Computed values

Pd₃Te₄ (#141), Pt_{Pd} center (4-fold site), on 1 of 12 sublattice sites; r²SCAN; substitution energy 0.11 eV
KGeTe₃ (#2), Sr_{K} center, on 1 of 6 sublattice sites; TM (remark: doubtful: it includes the strain energy of another functional's geometry); substitution energy -0.79 eV
YAu2Ga2 (Cmme), Cd substituting for Ga (4-fold site), 1 in 12; SevenNet-l3i5 (machine-learned potential) (remark: doubtful: it relaxed to a cell whose proportions differ from the given one's by over 8%); substitution energy 0.44 eV
Ga4AlN2P3 (R3m), Pb substituting for Ga (site 3 of 4), 1 in 12; PET-OMat-S (machine-learned potential); substitution energy 0.90 eV
RhPdBi₄ (#123), Cd_{Bi} center, on 1 of 16 sublattice sites; PET-OMat-S (machine-learned potential); substitution energy 0.25 eV
ZnTe (F-43m), W substituting for Zn, 1 in 16; r²SCAN+rVV10; substitution energy 4.87 eV
corundum-type In₂O₃, Ca_{In} center, on 1 of 16 sublattice sites; LDA (remark: doubtful: it includes the strain energy of another functional's geometry); substitution energy -1.08 eV
β-ZnMoO₄, Pb_{Zn} center, on 1 of 8 sublattice sites; PBEsol; substitution energy 1.34 eV
GaAl₅P₆ (#115), B_{Al} center (site 3 of 3), on 1 of 20 sublattice sites; HSE06 (remark: doubtful: it includes the strain energy of another functional's geometry); substitution energy 1.93 eV
L12 Pd₃Sn (#221), Mn_{Pd} center, on 1 of 24 sublattice sites; mBEEF (remark: doubtful: it includes the strain energy of another functional's geometry); substitution energy -0.12 eV
PdNb₂S₄Se₂ (#12), Au_{Pd} center, on 1 of 5 sublattice sites; r²SCAN+D3(BJ); substitution energy 1.09 eV
Pt₃Ni₃Ge₂Si₄ (#25), As_{Si} center (site 3 of 4), on 1 of 16 sublattice sites; PET-OMat-S (machine-learned potential); substitution energy 0.81 eV
ZrCl₂I₂ (#13), Se_{Cl} center, on 1 of 12 sublattice sites; MACE-MPA-0+D3(BJ) (machine-learned potential); substitution energy 1.80 eV
Nb₅Si₃ (#193), Na_{Nb} center (8-fold site), on 1 of 20 sublattice sites; SCAN+rVV10 (remark: doubtful: it includes the strain energy of another functional's geometry); substitution energy 3.05 eV
RuAl₂ (#70), Sb_{Ru} center, on 1 of 8 sublattice sites; HSE06 (remark: doubtful: it includes the strain energy of another functional's geometry); substitution energy 6.64 eV
ZrPtS₃Se (#156), Cl_{S} center (site 3 of 3), on 1 of 12 sublattice sites; HSE06+D3(BJ) (remark: doubtful: it includes the strain energy of another functional's geometry); substitution energy 0.06 eV
NiWO4 (C2/m), Ga substituting for Ni (site 2 of 2), 1 in 4; r²SCAN; substitution energy -0.21 eV
La₂YLuO₆ (#14), Mg_{Lu} center, on 1 of 4 sublattice sites; r²SCAN+rVV10; substitution energy 5.11 eV
InGeO3 (P-31m), Sn substituting for Ge, 1 in 6; HSE06 (remark: doubtful: it includes the strain energy of another functional's geometry); substitution energy 0.72 eV
MnHfAs₂ (#164), Sb_{As} center (next to 3 Hf and 3 Mn), on 1 of 16 sublattice sites; r²SCAN; substitution energy 0.98 eV
TiV₈Mo₃ (#156), W_{Mo} center (next to 3 Mo, 1 Ti and 12 V), on 1 of 9 sublattice sites; PBEsol; substitution energy -0.14 eV
Ta₂Mo (#12), Fe_{Mo} center, on 1 of 12 sublattice sites; r²SCAN; substitution energy 0.88 eV
Ni3In2Se2 (R-3m), Al substituting for Ni, 1 in 12; PBEsol; substitution energy 0.25 eV
AgCuIn₄ (#69), Li_{Cu} center, on 1 of 4 sublattice sites; PBEsol; substitution energy -0.48 eV
WPt6Cu (P4/mmm), Ni substituting for Cu, 1 in 4; PBEsol; substitution energy 0.41 eV
wurtzite-derived Mg₂PN₃, Pb_{P} center, on 1 of 8 sublattice sites; PBEsol; substitution energy 7.88 eV
tetradymite-type Bi2Te2Se (R-3m), Si substituting for Bi, 1 in 14; rVV10; substitution energy 1.37 eV
Zr₃AlC₂ MAX phase, Ca_{Zr} center (6-fold site), on 1 of 18 sublattice sites; r²SCAN; substitution energy 3.49 eV
SrPt₃P (#12), La_{Sr} center, on 1 of 6 sublattice sites; LDA (remark: doubtful: it includes the strain energy of another functional's geometry); substitution energy -1.03 eV
Ga₄Al₂P₃Sb₃ (#156), Si_{Ga} center (site 2 of 4), on 1 of 12 sublattice sites; MACE-MPA-0 (machine-learned potential); substitution energy 0.48 eV
LaAuSb (#194), As_{Sb} center, on 1 of 12 sublattice sites; r²SCAN; substitution energy -0.02 eV
AgAlGeSe₄ (#82), As_{Se} center, on 1 of 20 sublattice sites; r²SCAN; substitution energy 1.62 eV